When an O atom (bonded to 1 In, 1 Ga and 1 Zn; 2.78 Å from the defect) at an O vacancy holding one H (charge -1; as H on metal; the missing O was bonded to 3 In and 1 Ga; nearest metals Ga at 1.5 Å, Zn at 1.9 Å, Ga at 2.2 Å, Zn at 3.2 Å and Ga at 3.3 Å) in amorphous InGaZnO4 (a-InGaZnO4) is calculated with DFT (r2SCAN) (remark: such values missed their lab check; a learned potential made the glass; metals trap two of the electrons, and in HSE06 such forms are almost never as stable as charge +1), the quadrupole coupling C_Q of ¹⁷O is 5.24 MHz and the field-gradient asymmetry η is 0.28.